Calculations on LaScGe$_{2}$O$_{7}$ (C2) (T = 300 K) with r²SCAN yield an upper cut-off frequency enclosing 50% of the integrated spectral thermal conductivity κ(ω) of 61 cm^-1 and an upper cut-off frequency enclosing 90% of the integrated spectral thermal conductivity κ(ω) of 259 cm^-1.